Simulation summary

* amorphous SiO2 surface with 4.1 OH groups per nm², band of the bend of OH bonded to Hf and Si (mixed with the Si-O stretch of O bonded to Hf and Si; the higher in wavenumber of 2 such; one mode per cell) at the reacting site after the step (O)2HfCl2* + H2O → (O)2HfCl(OH)* + HCl (earlier: HfCl4 binds at O-H and loses Cl as HCl, then the grafted group loses Cl as HCl to another O-H), computational cell 1.5 nm² in area: rev-vdW-DF2 (remark: not checked against measurements; one small patch, and a learned potential made the glass; the product may have lower forms) IR intensity per cell with the field normal to the surface 2.9 km/mol
* bare Si(100), with buckled dimers (p(2×2)), band of the torsion of CH3 bonded to N (mixed with the motion of the slab's own bonds; 3 modes per cell) at the reacting site after the step HfCp(NMe2)3 → Hf(C5H5)(NMe2)2* + NMe2*, 1.2 nm² cell: r2SCAN+rVV10 (remark: not checked against measurements; the product may have lower forms; less sure, as it couples to atoms that were held) IR intensity per cell with the field normal to the surface 1.0 km/mol